DFT results

cubic Ta<sub>4</sub>TiHf (F-43m) / PET-OMat-S (machine-learned potential) / stiffness matrix element C11 129.0 GPa / stiffness matrix element C12 134.1 GPa / stiffness matrix element C44 9.94 GPa
tetragonal GaZn<sub>2</sub>YMg (I-4m2) / PET-OMat-S (machine-learned potential) / stiffness matrix element C11 64.90 GPa / stiffness matrix element C12 72.68 GPa / stiffness matrix element C13 50.62 GPa / stiffness matrix element C33 99.36 GPa / stiffness matrix element C44 40.11 GPa
Pb4HgS5 (R-3m) / PET-MAD-S 1.6 (machine-learned potential) (remark: doubtful: the cell is unstable against strain in DFT) / stiffness matrix element C11 6.74 GPa / stiffness matrix element C12 125.4 GPa / stiffness matrix element C13 46.75 GPa / stiffness matrix element C33 83.51 GPa / stiffness matrix element C44 -76.58 GPa
ScMnPt2 (I4/mmm) / SevenNet-l3i5 (machine-learned potential) / stiffness matrix element C11 169.1 GPa / stiffness matrix element C12 83.77 GPa / stiffness matrix element C13 130.1 GPa / stiffness matrix element C33 217.3 GPa / stiffness matrix element C44 60.35 GPa